Computed values

Task: estimate the r2SCAN+U result for Na2FeInO4 (space group #10).
Answer: largest atomic moment 4.04 μB, magnetisation 0.00 T and lead of parallel spins over the best other order -5 meV per magnetic atom

Task: estimate the PBE result for VOF (space group #70).
Answer: largest atomic moment 1.58 μB, magnetisation 0.75 T, size of the spin polarisation at Fermi level 100 % and lead of parallel spins over the best other order 51 meV per magnetic atom

Task: estimate the r2SCAN+rVV10 result for 6R-TaS2 (space group R3m) (remark: the magnetic order is undecided).
Answer: largest atomic moment 0.06 μB, magnetisation 0.00 T and size of the spin polarisation at Fermi level 0.0 %

Task: estimate the r2SCAN+U result for Cs2CrF5 (space group #123).
Answer: largest atomic moment 2.39 μB, magnetisation 0.00 T and lead of parallel spins over the best other order -10 meV per magnetic atom